Calculated properties

Formula  System  Functional  Remark  Result
a-HfO2 functionalized with OH at 6.7 groups/nm²  Zr atom (bonded to 4 N, and to O of the surface) of intact adsorbed Zr(NMe2)4, coverage 0.84 per nm²  PBEsol ΔSCF on r2SCAN+rVV10 geometries  its lab check passed, but had no case like this; one small patch, and a learned potential made the glass; its calibration, in a metal, may not carry over; at best metastable, as a reacted form is lower; a bond of the surface opens; less sure for a transition metal in a compound  Zr 3d5/2 binding energy (referenced to the vacuum level of the adsorbate-free surface, calibrated to one measured line) 184.84 eV
normal As–As bond in the vicinity of the In0.5Ga0.5As(001)/Al2O3 interface (In0.5Ga0.5As with As termination)  1.2 Å into the In0.5Ga0.5As from interface 2, the lower As-terminated (001) face of In0.5Ga0.5As against Al2O3, at a site bonded to 1 Al + 1 As + 1 Ga + 1 In  HISS  one site in one model; one charge is only metastable; a lower state of another sort isn't counted; includes a wider rearrangement of the stack; the same calculation in HSE06 missed its lab check  +1/0 CTL relative to the In0.5Ga0.5As VBM -0.06 eV
CH3CH(CH2)CH3 ligand dissociation on Al/Ni-terminated NiAl(110) (Al(CH3CH(CH2)CH3)F* → AlF* + CH3CH(CH2)CH3*)  -  RPBE//rev-vdW-DF2  this method puts whole depositions too far uphill  reaction energy with each species adsorbed separately 0.86 eV
gaseous GaCl2(NMe3)  name: dichloro(trimethylamine)gallium  binary-encounter-Bethe (BEB) theory on Hartree-Fock orbitals with an ωB97M-V threshold  not checked against measurements  k_ion (Maxwellian electrons, kBT = 2 eV) 5.8e-16 m³/s; k_ion (Maxwellian electrons, kBT = 3 eV) 4.1e-15 m³/s; k_ion (Maxwellian electrons, kBT = 5 eV) 2.5e-14 m³/s; k_ion (Maxwellian electrons, kBT = 10 eV) 1.3e-13 m³/s
half-Heusler HfRuSb  r2SCAN structure  HSE06 + Boltzmann transport with a constant relaxation time  the same calculation in r2SCAN missed its lab check on Hall coefficients for a constant mean free path  normal Hall coefficient at 295 K (low field, negative for n-type conduction) 2.37 ×10⁻¹⁰ m³/C
atomic N adsorbed on GaN(0001), with OH on three in four of the top Ga atoms and H2O on the rest  coverage 0.95 per nm²  HSE06-D3//r2SCAN+rVV10  not checked against measurements; the slab has an unscreened polarization field; the surface is metastable, as it has a lower form; at best metastable, as a reacted form is lower in r2SCAN+rVV10; a bond of the surface opens  electronic adsorption energy ΔE_ads, exothermic negative -1.07 eV; adsorption energy E_ads, with ½ E(N2) as the adsorbate reference 3.83 eV
the reaction CHCCHCHCC* → CCCHCHCC* + H* on Mo(110)  -  optB88-vdW//rev-vdW-DF2  not checked against measurements  reaction energy with each species adsorbed separately 0.08 eV
a-InGaZnO (In:Ga:Zn = 2:1:1)  Zn atom (bonded to 5 O at 1.95 to 2.44 Å), defect-free, quenched sample 6  HSE06 on r2SCAN geometries  such values missed their lab check; a learned potential made the glass  ⁶⁷Zn NMR quadrupolar coupling parameter C_Q -18.8 MHz
a-LaAlO3  reaction La-O + NH3 → La-NH2 + H-O of one molecule with one La-O bond, at one 2.45 Å bond picked as typical, with the attacked La bonded to 6 O, and the leaving O to 1 Al and 3 La at angles of 99°, 112° and 121° to the bond, before the molecule comes  r2SCAN+rVV10  a learned potential made the glass  Bader charge on the attacked La atom 2.16 e; net Bader charge on the departing O -1.53 e
gas-phase ligand exchange between MoO2Br2 and SiH2Cl2 to form MoO2BrCl and SiH2BrCl  -  ωB97M-V//ωB97X-D3(BJ)  not checked against measurements  ΔH‡ (298 K, singlet path, vs. separated reactants) 102.9 kJ mol⁻¹
a-InGaZnO4  reaction Zn-O + HF → Zn-F + H-O of one molecule with one Zn-O bond, at one 1.97 Å bond picked as typical, with the attacked Zn bonded to 5 O, and the leaving O to 1 Ga, 1 Zn and 1 In at angles of 99° and 126° to the bond  PBE0-D3(BJ) on r2SCAN+rVV10 geometries  the same calculation in r2SCAN+rVV10 missed its lab check on reaction energies; a learned potential made the glass; other bonds change too; the search is unsure in glasses with a metal; the molecule falls apart with no barrier; the attacked bond doesn't fully break; includes a lasting rearrangement of the glass  net reaction energy E_rxn (reference: molecule in vacuum and empty glass matrix, negative values favorable) 0.17 eV
SiO2(0001) (α-quartz) with a surface hydroxyl density of 9.7 nm⁻² in the form of geminal silanols  etch step (*O)Si(OH)3 + HCOOH(g) → *OH + Si(OCHO)(OH)3(g) (HCOOH breaking the last Si-O back bond; once the site has reacted with 1 H2O), 1.44 nm² cell  RPBE//r2SCAN+rVV10  not checked against measurements  reactant adsorption energy before reaction (negative means binding) -0.43 eV; energy of the separated products relative to the separated reactants 0.04 eV; reaction energy to the adsorbed products, referenced to the separated reactants, excluding desorption 0.14 eV; energy change on desorption of the gaseous product -0.10 eV
[MoO(H2O)5]2+ cation in aqueous media  octahedral, singlet  ωB97M-V/SMD//B3LYP-D4 with 12 explicit outer waters  a structure keeps a stray imaginary mode  mean total intrinsic atomic orbital (IAO) charge of the outer-shell waters 0.68 e
m-phase ZrO2 (P21/c), V dopant at 12.5% of cation sites, compensating cation vacancies at 3.12% of cation sites  stress-free, one quasi-random Zr27V4O64 cell  r2SCAN+rVV10  not checked against measurements  ΔE relative to the polar Pca2_1 phase -38.6 meV per formula unit
dissociative electron capture by gaseous RuCl(OH) to give Ru(OH) + Cl⁻  -  r2SCAN-D4//ωB97X-D3(BJ)  not checked against measurements  thermodynamic energy threshold E_thr at 0 K 0.81 eV
pseudomorphic Ta on monolayer WS2  1 monolayer  r2SCAN+rVV10  -  work function, φ 4.68 eV; nearest-neighbour distance between first-layer atoms and substrate S atoms 2.38 Å; atoms-in-molecules (AIM) charge per atom of the first layer 0.76 e; absolute value of the Hirshfeld-projected spin moment per atom, top layer 0.00 Bohr magnetons; d-band centre of the outermost atomic layer, referenced to the Fermi energy 0.60 eV